First-principles data

## D022 vanadium trialuminide, (100) face, slab thickness = 5.6 Å
DFT (PBEsol) results
mean distance to the closest neighbouring atom: 2.645 Å
extent of the slab's atomic coordinates along the surface normal: 3.887 Å
minimum distance between any two atoms: 2.569 Å